| formula | space group | theory | result |
|---|---|---|---|
| Sr3Ca3Zn2 | Pmmm | r2SCAN | crystal density 2.836 g/cm3; ⟨d_NN⟩ 3.413 Å; lattice parameter a 5.488 Å; lattice parameter b 9.993 Å; lattice constant c 10.97 Å |
| LiCd2GaSe4 | I-42m | HSE06 | crystal density 4.880 g/cm3; ⟨d_NN⟩ 2.500 Å; lattice parameter a 6.027 Å; lattice constant c 11.57 Å; mean bond length between the Se site and its 4 nearest neighbours 2.579 Å |
| Cd2AlNS2 | Cmc21 | HSE06 | crystal density 4.756 g/cm3; ⟨d_NN⟩ 2.131 Å; lattice parameter a 11.87 Å; lattice parameter b 6.628 Å; lattice constant c 5.855 Å; average first-shell bond length around the Cd site 2.222 Å |
| Al2BiO5 | C2/c | r2SCAN | crystal density 6.473 g/cm3; ⟨d_NN⟩ 1.926 Å; lattice parameter a 9.607 Å; lattice parameter b 5.390 Å; lattice constant c 7.257 Å; lattice angle β of the conventional cell 110.5 degrees |